Calculated properties

1. rhombohedral ordered InSe0.5S0.5 (R3m, no. 160): HSE06@PBE theoretical energy gap 1.23 eV